Computed values

Compound, Symmetry, System, Theory, Remark, Result
wurtzite AlN, P63mc, "Zn on Al's site next to a vacancy of N, charge +1, spin 1/2, about Cs symmetry, nucleus: N with 4 Al at 1.84 to 1.92 Å, 1.84 Å from the atom with the most spin, mean of 2 alike", r2SCAN on HSE06 geometries, in a test radical the isotropic part was over 25% off the all-electron value, isotropic ¹⁴N hyperfine coupling a 5.82 MHz; axial ¹⁴N hyperfine coupling b (A∥ = a + 2b) 1.39 MHz
β-Si3N4, P63/m, "B on Si's site next to Ge on Si's site, charge 0, spin 1/2, about Cs symmetry, nucleus: N with 3 Si at 1.74 to 1.75 Å, 2.81 Å from the atom with the most spin, mean of 2 alike", HSE06, -, isotropic ¹⁴N hyperfine coupling a 5.75 MHz; axial ¹⁴N hyperfine coupling b (A∥ = a + 2b) 4.67 MHz; quadrupole coupling eQVzz/h of ¹⁴N -1.52 MHz; field-gradient asymmetry η 0.08; net spin on the atom (in its Voronoi cell) 0.080 electrons; net s spin on the atom (in its PAW sphere) 0.003 electrons
c-BN, -, "hydrogen-vacancy pair (H_i–V_B), charge -1, spin 1/2, about Cs symmetry, nucleus: N with 4 B at 1.56 to 1.58 Å, 2.43 Å from the atom with the most spin, mean of 2 alike", r2SCAN on HSE06 geometries, in a test radical the isotropic part was over 25% off the all-electron value, isotropic ¹⁴N hyperfine coupling a 8.38 MHz; axial ¹⁴N hyperfine coupling b (A∥ = a + 2b) 2.85 MHz
GaN, -, "manganese-beryllium pair (Mn_Ga–Be_Ga), charge -1, spin 2, about Cs symmetry, nucleus: N with 1 Be at 1.83 Å, 1 Mn at 1.92 Å and 2 Ga at 1.97 Å, 1.92 Å from the atom with the most spin", DD-PBE0 on HSE06 geometries, -, isotropic ¹⁴N hyperfine coupling a -2.83 MHz; axial ¹⁴N hyperfine coupling b (A∥ = a + 2b) -1.99 MHz; net spin on the atom (in its Voronoi cell) -0.077 electrons